{"compound": "breathing pyrochlore Cr₄InCuSe₈", "system": "parallel spins", "method": "r²SCAN", "net spin moment [Bohr magnetons per atom]": 0.9}
{"compound": "Mn3As2O8", "space_group": "P-1", "method": "r²SCAN", "remark": "not the ground state", "net spin moment [Bohr magnetons per atom]": 1.2}
{"compound": "Fe6CoMn2Ni3", "space_group": "P4mm", "method": "GGA-PBEsol", "remark": "doubtful", "net spin moment [Bohr magnetons per atom]": 1.1}
{"compound": "MnGeSe₄", "space_group": "P2/m, no. 10", "system": "ferromagnetic (010) sheets with alternating magnetization", "method": "v2-sregTM", "net spin moment [Bohr magnetons per atom]": 0.0}
{"compound": "RuTiZrPb₃O₉", "space_group": "Amm2, no. 38", "system": "+2.4% biaxial strain in (100), no Poisson relaxation", "method": "WC", "net spin moment [Bohr magnetons per atom]": 0.1}
{"compound": "Au₄Cr", "space_group": "C2/m, no. 12", "method": "GGA-PBEsol", "net spin moment [Bohr magnetons per atom]": 0.0}
{"compound": "Pd2Pt2Ni3", "space_group": "Cmmm", "system": "on the lattice of Co2Pt2Ni3", "method": "GGA-PBEsol", "net spin moment [Bohr magnetons per atom]": 0.4}
{"compound": "LaCo", "space_group": "P63/mmc", "system": "-0.5% biaxial strain in the (0001) plane", "method": "PBEsol+SOC", "remark": "doubtful", "net spin moment [Bohr magnetons per atom]": 0.3}